Bi₄GeTe₇ [P3̄m1]; derived from perturbation theory for the dielectric response (r²SCAN); maximum refractive index n over all polarization directions 5.54; ⟨Z*⟩(Bi) 6.22 e
NaBiTe₂ [I4₁/amd]; derived from perturbation theory for the dielectric response (r²SCAN); maximum refractive index n over all polarization directions 6.64; ⟨Z*⟩(Bi) 10.15 e
Bi4Te5S [R-3m]; derived from perturbation theory for the dielectric response (r²SCAN); maximum refractive index n over all polarization directions 4.85; ⟨Z*⟩(Bi) 5.43 e
BiSbTeSe2 [R3m]; derived from perturbation theory for the dielectric response (r²SCAN); maximum refractive index n over all polarization directions 4.93; ⟨Z*⟩(Bi) 5.90 e
SbSiTe₃ [R3̄]; derived from perturbation theory for the dielectric response (r²SCAN); maximum refractive index n over all polarization directions 4.28; ⟨Z*⟩(Sb) 5.25 e